Simulation summary

Calculations on dissociative electron attachment to gas-phase OF₂ yielding OF⁻ + F with B2GP-PLYP-D3(BJ)//ωB97X-D3(BJ) (remark: not checked against measurements) yield a thermochemical threshold energy at 0 K of -0.73 eV.